{"formula": "amorphous InGaZnO₄ with a low mass density of 5.24 g cm⁻³", "case": "O atom (neighbours Ga at 1.81 Å (which has 4 O), Zn at 1.93 Å (4 O), Zn at 1.95 Å (4 O)), defect-free, quenched sample 5", "xc": "r²SCAN ΔSCF", "remark": "not checked against measurements; a learned potential made the glass", "oxygen 1s core-level binding energy minus its mean value in the film without defects [eV]": -0.62}